First-principles data

Compound, Symmetry, Case, Theory, Remark, Result
gas-phase reaction SiF3(StBu) → SiF3 + StBu, -, -, a collision-limit estimate on PBE0-D3(BJ), not checked against measurements, log10 of an upper bound on the high-pressure rate constant in s⁻¹ (200 °C) -23.1; log10 of an upper bound on the high-pressure rate constant in s⁻¹ (300 °C) -15.7; log10 of an upper bound on the high-pressure rate constant in s⁻¹ (400 °C) -10.5
tetragonal intermetallic TiAl, P4/mmm, "suspended (111)-oriented film, 0.46 nm in thickness,, hkl in the 4-atom cell basis, number of atomic layers = 2", DFT (r2SCAN), "a lower magnetic state may have been missed; magnetic here, unlike the bulk, perhaps spuriously", density of states at the Fermi level 0.752 states/(eV atom)
the gas-phase dissociation Si(vinyl)⁻ → Si + C2H3⁻, -, -, ωB97M-V//ωB97X-D3(BJ), not checked against measurements, dissociation energy at 0 K 3.79 eV
bare TiSi2(001) in the C54 phase, -, "reaction [C5H7O2]* + Hf(NMe2)4 → NMe2* + [C5H7O2]Hf(NMe2)3* (Hf(NMe2)4 = tetrakis(dimethylamido)hafnium) at a full inhibitor layer of acetylacetone (enol) (bound by Hacac → C5H7O2* + H*; 2.6 per nm²), supercell area 1.57 nm², p_gas = 10 Pa", transition-state theory on rev-vdW-DF2//r²SCAN+rVV10, "not checked against measurements; from a constrained structure, not a true saddle; other bonds change too; the product can fall back, so it assumes a further step that takes 1 s; the slab has a lower form; with estimated vibrations", "log10 of the net rate per site in s⁻¹, ignoring competing reactions (150 °C) -26.0; log10 of the net rate per site in s⁻¹, ignoring competing reactions (250 °C) -24.6; log10 of the net rate per site in s⁻¹, ignoring competing reactions (350 °C) -23.7"
baddeleyite-type HfO2, -, "C_O-N_O, charge 0, spin 1/2, on the O site with 4 Hf at a mean 2.20 Å and the O site with 3 Hf at a mean 2.08 Å, about C1 symmetry, nucleus: O with 3 Hf at 2.02 to 2.14 Å, 2.92 Å from the atom with the most spin", DD-PBE0 on HSE06 geometries, this charge is never the stable one, isotropic ¹⁷O hyperfine coupling a -8.60 MHz; axial ¹⁷O hyperfine coupling b (A∥ = a + 2b) -3.87 MHz; net spin on the atom (in its Voronoi cell) 0.029 electrons
Cu2As, P4/nmm, r2SCAN structure, DFT (r2SCAN), -, "product ρλ of resistivity and mean free path (constant mean free path, along a) 9.37 ×10⁻¹⁶ Ω m²; product ρλ of resistivity and mean free path (constant mean free path, along c) 13.2 ×10⁻¹⁶ Ω m²; product ρλ of resistivity and mean free path (constant mean free path, from the conductivity's mean over directions) 10.4 ×10⁻¹⁶ Ω m²"
adsorbed SiH3(NiPr2) on clean TiN(100), -, "undissociated, 0.86 molecules/nm²", r²SCAN+rVV10, -, deformation energy of the surface 0.35 eV; deformation energy of the adsorbate 2.41 eV; interaction energy of the deformed adsorbate and surface -4.44 eV; nonlocal dispersion term of the adsorption energy -0.71 eV
amorphous InGaZnO_x (In/Ga/Zn molar ratio 4/1/1), -, "In atom (bonded to 5 O; 2.89 Å from the defect) at interstitial H (charge -1; as a hydroxyl; nearest metals In at 2.4 Å, In at 2.5 Å, In at 2.8 Å, In at 2.9 Å and In at 2.9 Å)", DFT (r2SCAN), "not checked against measurements; a learned potential made the glass; it may ionize in a larger cell; metals trap two of the electrons, and in HSE06 such forms are almost never as stable as charge +1; includes a lasting rearrangement of the glass; without the cell's charged background, about 0.2 eV higher per unit of positive charge; with the core hole its sign may differ", initial-state In 1s binding-energy shift (relative to its element's mean in the defect-free film) 0.20 eV; initial-state In 1s binding-energy shift (relative to the same atom without the defect) 0.02 eV
amorphous SiO2 surface with an OH density of 4.1 nm⁻², -, "reaction O-H* + Ru(acac)2(CO)2 → O-Ru(acac)(CO)2* + Hacac (Ru(acac)2(CO)2 = bis(acetylacetonato)dicarbonylruthenium) at a full inhibitor layer of bis(dimethylamino)dimethylsilane (bound by SiMe2(NMe2)2 + H* → SiC4H12N* + C2H7N; 2.1 per nm²), less one molecule per cell,, supercell area 1.45 nm², p_gas = 10 Pa", transition-state theory on r²SCAN+rVV10, not checked against measurements; one patch of a glass that a learned potential made; the reference layer relaxed to a lower form; the slab has a lower form; with estimated vibrations, Arrhenius activation energy of the reaction from the adsorbed state (250 °C) 1.78 eV; log10 of the prefactor of the reaction from the adsorbed state in s⁻¹ (250 °C) 11.7; log10 of the rate constant of the reaction from the adsorbed state in s⁻¹ (250 °C) -5.5; log10 of the reverse rate constant in s⁻¹ (250 °C) 6.9; Arrhenius activation energy of desorption of the gaseous product (250 °C) 0.81 eV; log10 of the prefactor of desorption of the gaseous product in s⁻¹ (250 °C) 18.9
cubic Pt, Fm-3m, "under (001)[110] shear, all other stress components relaxed", DFT (r2SCAN), "a lower, probably false magnetic state was set aside; past the first instability in r2SCAN", strain normal to the plane (at 7% shear strain) 1.8 %; strain normal to the plane (at 10.5% shear strain) 3.4 %; strain normal to the plane (at 11.4% shear strain) 3.8 %; strain normal to the plane (at 12.2% shear strain) 4.2 %; strain normal to the plane (at 14% shear strain) 5.1 %; strain normal to the plane (at 15.8% shear strain) 5.9 %
the reaction CH3CO* → CH3C* + O* on Cu(111), -, -, harmonic transition-state theory on rev-vdW-DF2, this method missed its lab check on barriers, "log10 of the forward rate constant in s⁻¹ (200 °C) -5.5; log10 of the forward rate constant in s⁻¹ (300 °C) -2.5; log10 of the forward rate constant in s⁻¹ (400 °C) -0.4; log10 of the backward rate constant in s⁻¹ (300 °C, per site at unit coverages) 5.7"
"H2S adsorbed on Si(100)-(2×1), with one NH2 and one H on each dimer, and every NH2 on the same side of the row", -, "coverage 0.85 per nm², intact", RPA+rSE@PBEsol//r²SCAN+rVV10, not checked against measurements, adsorption energy (negative if bound) -0.31 eV
W at the coincidence interface of Ru(0001) with N-terminated TiN(111), -, "one solute atom per 1.01 nm², matched at 16:13 surface cells, rotated by 13.9°, TiN strained by 0.3% and 0.3%", DFT (r2SCAN), "not checked against measurements; an idealized interface, with no sites tried inside the TiN", free-surface segregation energy from a substitutional site in bulk Ru (negative if bound) (solute on the Ru fracture surface) -0.43 eV
C, Fd-3m, "As on C's site next to Mg on C's site, in its lowest form at each charge", DFT (r2SCAN), -, transition level above valence band (0/-1) 2.78 eV; pressure coefficient of the transition level's height above the valence band (0/-1) 7 meV/GPa; pressure coefficient of the transition level's depth below the conduction band (0/-1) -2 meV/GPa
low-density a-InGaZnO4 model with ρ = 4.75 g·cm⁻³, -, "O atom (bonded to 2 In and 2 Zn; 2.56 Å from the defect) at an O vacancy holding two H (charge 0; as two H on metals; the missing O was bonded to 2 In and 1 Ga; nearest metals Ga at 1.7 Å, In at 2.0 Å, In at 2.4 Å, Ga at 3.3 Å and Zn at 3.8 Å)", LAK on r²SCAN geometries, such values missed their lab check; a learned potential made the glass, quadrupole coupling C_Q of ¹⁷O 3.42 MHz
amorphous In-Ga-Zn oxide (In:Ga:Zn = 5:1:6), -, "Zn atom (bonded to 4 O; 3.74 Å from the defect) at an O vacancy holding one H (charge +1; as H on metal; the missing O was bonded to 1 In, 1 Ga and 1 Zn; nearest metals Ga at 1.8 Å, Zn at 2.0 Å, In at 2.5 Å, Zn at 3.3 Å and In at 3.8 Å)", DFT (r2SCAN), "not checked against measurements; a learned potential made the glass; without the cell's charged background, about 0.2 eV higher per unit of positive charge; with the core hole its sign may differ", initial-state Zn 1s binding-energy shift (relative to its element's mean in the defect-free film) 0.15 eV; initial-state Zn 1s binding-energy shift (relative to the same atom without the defect) -0.06 eV
isolated neutral Br–Re atom pair, -, "lowest-energy state found, separate α and β spatial orbitals", scalar-relativistic Hartree-Fock, unlike r2SCAN's, net number of unpaired spins (1.1 Å apart) 2; net number of unpaired spins (1.4 Å apart) 4; net number of unpaired spins (1.5 Å apart) 4; net number of unpaired spins (2 Å apart) 6; net number of unpaired spins (2.2 Å apart) 6
tetragonal zirconium oxide ZrO2, P42/nmc, Se_O center, DD-RSH-CAM, an unsure finite-size correction, transition level above valence band (+6/+2) 3.00 eV; transition level below conduction band (+6/+2) 3.67 eV
"β-Si3N4(0001) with 6.0 OH and 6.0 NH per nm², carrying the product of O-H* + Ru(tmm)(CO)3 → O-Ru(CO)3(tmm·H)*", -, "reaction Ru(CO)3(tmm·H)* + H2 → RuH(CO)3* + tmm·H2, 1.50 nm² periodic slab model", r²SCAN+rVV10, not checked against measurements; the slab has a lower form, activation barrier (from the adsorbed state) 1.22 eV; transition-state energy (relative to the separated reactants) 1.15 eV; reaction energy (from the separated reactants to the adsorbed products) -0.80 eV; reaction energy (from the separated reactants to the separated products) 0.59 eV; desorption energy of the gaseous product 1.39 eV
the gas-phase dissociative ionization e⁻ + GaMe(NHMe) → Ga(NHMe)⁺ + CH3 + 2 e⁻, -, -, B2GP-PLYP-D3(BJ)//ωB97X-D3(BJ), not checked against measurements, thermochemical threshold energy at 0 K 8.96 eV
gaseous SO2Cl, -, name: chlorodioxosulfur, ωB97M-V//ωB97X-D3(BJ), not checked against measurements, vertical ionization energy 11.05 eV; adiabatic ionization energy 9.90 eV; vertical electron affinity 3.19 eV; anion vertical detachment energy 4.67 eV
"Al/Nb-codoped HfO2 in the antipolar Pbca phase, 12.5 cation% Al and 12.5 cation% Nb", -, "0 GPa, Hf24Al4Nb4O64 quasirandom supercell, single configuration", HSE06 on r²SCAN+rVV10 geometries, not checked against measurements, energy relative to the polar Pca21 phase 39.4 meV per formula unit
the gas-phase dissociation GeH2(AsH3) → GeH2 + AsH3, -, -, r²SCAN-D4//ωB97X-D3(BJ), not checked against measurements, bond dissociation energy at 0 K 0.82 eV
film of SiO2 on (001) Si0.75Ge0.25 fully strained to Si, -, Si atom (bonded to 3 O at 1.64 to 1.65 Å and 1 Si at 2.62 Å; 1.3 Å from the defect's centre; 3.1 Å into the amorphous SiO2 from the interface) at an O vacancy (charge 0; 3.0 Å into the amorphous SiO2 from the interface) in a stack, HSE06 ΔSCF, atoms' shifts narrowly missed their lab check; one small model of the interface; the alloy is an ordered stand-in; the frozen core made Si's shifts 12% too large in test molecules, core-level Si 2p binding-energy shift (relative to the same atom without the defect) -0.66 eV
hafnon (HfSiO4), -, "Ge_Hf center, charge -1, spin 1/2, about C2v symmetry, nucleus: O with 1 Si at 1.62 Å, 1 Ge at 2.10 Å and 1 Hf at 2.12 Å, 2.1 Å from the atom with the most spin, mean of 2 alike", hybrid DFT (HSE06), this charge is never the stable one, principal ¹⁷O hyperfine value (smallest in size) -7.73 MHz; principal ¹⁷O hyperfine value (middle in size) -7.86 MHz; principal ¹⁷O hyperfine value (largest in size) -27.7 MHz; core-polarization part of the isotropic ¹⁷O hyperfine coupling 5.01 MHz
one added water molecule (whole or as two hydroxyls) in amorphous Ga-Zn oxide (Ga:Zn = 1:2), -, "at a site beside a void where it rests at charge 0 as two hydroxyls, with O bonded to Ga at 1.87 Å, Zn at 1.98 Å, and O bonded to Zn at 1.95 Å, Zn at 2.03 Å, Zn at 2.05 Å", HISS, "a learned potential made the glass; not checked against measurements, and a related check on crystals missed; one site in one model; includes a lasting rearrangement of the glass", energy as two hydroxyls less that as the whole molecule -0.80 eV
amorphous oxide of In and Ga in the atomic ratio 1:1, -, "Ga atom (bonded to 5 O; to 4 O without the defect; 3.21 Å from the defect) at interstitial H (charge -1; as H on metal; nearest metals Ga at 1.5 Å, In at 1.9 Å, In at 3.1 Å, Ga at 3.2 Å and Ga at 3.2 Å)", DFT (r2SCAN), "such values missed their lab check; a learned potential made the glass; usually not the lowest form at this charge; the sign means little, as η is near 1", quadrupole coupling C_Q of ⁷¹Ga 15.0 MHz; field-gradient asymmetry η 0.94
gas-phase reaction Ti(OMe)4 + HF → TiF(OMe)3 + MeOH, -, -, r²SCAN-D4//PBE0-D3(BJ), not checked against measurements, reaction enthalpy at 298 K -49.4 kJ/mol
Y-doped monoclinic Hf0.5Zr0.5O2 (P21/c) with Y on 6.25% of cation sites and charge-compensating vacancies on 1.56% of O sites, -, "0 GPa, Hf15Zr15Y2O63 quasirandom supercell, single configuration", DFT (PBEsol), -, mean static permittivity (at fixed strain) 19.0; lowest principal static permittivity (at fixed strain) 16.1; middle principal static permittivity (at fixed strain) 19.6; highest principal static permittivity (at fixed strain) 21.3
"Al/Sb co-substituted rutile TiO2 (1 Al and 1 Sb per 16 f.u., each replacing one Ti)", -, "lowest arrangement found, stress-free, space group Fmm2, the ideal rutile cell's axes a ≤ b", r²SCAN+rVV10, not checked against measurements, lattice constant a 4.579 Å; lattice constant b 4.579 Å; lattice constant c 2.954 Å; volume per formula unit 30.97 Å³; largest deviation of a cell angle from 90° 0.1 degrees
amorphous In-Ga-Zn oxide (In:Ga:Zn = 1:3:2), -, "In atom (neighbours O at 2.06, 2.07, 2.07, 2.24 and 2.36 Å; nearest metal Ga at 3.05 Å; 3.46 Å from the defect) at an O vacancy (charge +1; the missing O was bonded to 1 In, 1 Ga and 1 Zn; nearest metals Ga at 1.7 Å, Zn at 2.0 Å, In at 2.5 Å, Ga at 3.1 Å and In at 3.5 Å)", LAK on r²SCAN geometries, not checked against measurements; a learned potential made the glass; the isotropic part lacks core polarization; this form is never the stable one in HSE06, isotropic ¹¹⁵In hyperfine coupling -37.8 MHz; principal ¹¹⁵In hyperfine value (smallest in size) -36.0 MHz; principal ¹¹⁵In hyperfine value (middle in size) -38.5 MHz; principal ¹¹⁵In hyperfine value (largest in size) -38.9 MHz
amorphous oxide of In and Ga in the atomic ratio 1:5, -, "O atom (neighbours Ga at 1.93 Å (which has 6 O), Ga at 1.99 Å (5 O), Ga at 2.16 Å (5 O), Ga at 2.20 Å (3 O); 2.96 Å from the defect) at an O vacancy holding one H (charge -1; as H on metal; the missing O was bonded to 1 In and 3 Ga; nearest metals Ga at 1.5 Å, Ga at 2.1 Å, Ga at 2.1 Å, In at 2.3 Å and In at 3.5 Å)", r²SCAN ΔSCF, "not checked against measurements; a learned potential made the glass; metals trap two of the electrons, and in HSE06 such forms are almost never as stable as charge +1; without the cell's charged background, about 0.2 eV higher per unit of positive charge", core-level O 1s binding-energy shift (relative to its element's mean in the defect-free film) -0.25 eV